Calculated properties

With DFT-r2SCAN, we obtain for the (010) surface of SrAuIn (Pnma) (9.5 Å film) a DOS within ~0.2 eV of E<sub>F</sub> of 0.444 states/eV per atom.
With MVS, we obtain for the (100) surface of AuIn8Bi2 (C2/m) (8.5 Å film) a DOS within ~0.2 eV of E<sub>F</sub> of 0.451 states/eV per atom.
Calculations on barium silver germanide (BaAg<sub>2</sub>Ge<sub>2</sub>) (I4/mmm) with r2SCAN+SOC yield a DOS within ~0.2 eV of E<sub>F</sub> of 0.353 states/eV per atom.
With DFT-PBEsol, we obtain for the (11-20) face of intermetallic CoAl<sub>3</sub> (P-3m1) (8.4 Å film) a DOS within ~0.2 eV of E<sub>F</sub> of 0.691 states/eV per atom, a near-E<sub>F</sub> spin polarization of -19.63 % and a maximum spin magnetic moment on a single atom of 0.705 Bohr magnetons.
Calculations on the (100) face of intermetallic Zr<sub>2</sub>AuAl<sub>2</sub> (P4/mbm) (19.7 Å film) with DFT-PBEsol yield a DOS within ~0.2 eV of E<sub>F</sub> of 0.538 states/eV per atom.
With DFT-r2SCAN, we obtain for the (010) face of intermetallic Mg<sub>2</sub>Pd<sub>3</sub>Zn<sub>4</sub> (C2/m) (3.9 Å film) a DOS within ~0.2 eV of E<sub>F</sub> of 0.380 states/eV per atom.
With DFT-PBEsol, we obtain for the (110) surface of In3Ga2Te5 (I4/mmm) (12.1 Å film) (remark: doubtful: the k-mesh, or the interpolation on it, may be too coarse) a DOS within ~0.2 eV of E<sub>F</sub> of 0.400 states/eV per atom.
Calculations on a slab cut parallel to the (0001) plane of intermetallic Fe<sub>2</sub>Co<sub>3</sub> (about 8 Å thick ({111} on the underlying cubic axes), with Ni for the outermost Co) with N12 yield a DOS within ~0.2 eV of E<sub>F</sub> of 0.906 states/eV per atom, a near-E<sub>F</sub> spin polarization of -76.08 % and a maximum spin magnetic moment on a single atom of 2.686 Bohr magnetons.
Calculations on intermetallic Ni<sub>2</sub>Cu<sub>2</sub>Al<sub>3</sub> (R3m) with AM05 yield a DOS within ~0.2 eV of E<sub>F</sub> of 0.540 states/eV per atom.
Calculations on a sheet of Hf2NbTe6 (C2/m) (2 layers) with HSE06+D3(BJ) yield a DOS within ~0.2 eV of E<sub>F</sub> of 0.372 states/eV per atom.
With DFT-PBEsol, we obtain for the (110) face of intermetallic TiTaWAl (F-43m) (4.5 Å film) a DOS within ~0.2 eV of E<sub>F</sub> of 1.172 states/eV per atom.
With DFT (LDA), we obtain for the (110) face of intermetallic Y<sub>5</sub>Cu<sub>4</sub>Al (P4/mmm) (9.7 Å film) a DOS within ~0.2 eV of E<sub>F</sub> of 0.874 states/eV per atom.
With OFR2, we obtain for the (001) face of iridium gallium germanide (IrGaGe<sub>2</sub>) (Cmcm) (11.7 Å film) a DOS within ~0.2 eV of E<sub>F</sub> of 0.328 states/eV per atom.
With vdW-DF2, we obtain for Co2PtNiAl2 (P4mm) a DOS within ~0.2 eV of E<sub>F</sub> of 0.822 states/eV per atom, a near-E<sub>F</sub> spin polarization of -40.10 % and a maximum spin magnetic moment on a single atom of 1.150 Bohr magnetons.
With PBEsol+D3(BJ), we obtain for a sheet of GeSeTe (C2/m) (1 layer) a DOS within ~0.2 eV of E<sub>F</sub> of 0.386 states/eV per atom.
Calculations on the (10-10) face of scandium sulfide (Sc<sub>2</sub>S) (P6<sub>3</sub>/mmc) (14.8 Å film) with mBEEF yield a DOS within ~0.2 eV of E<sub>F</sub> of 1.192 states/eV per atom.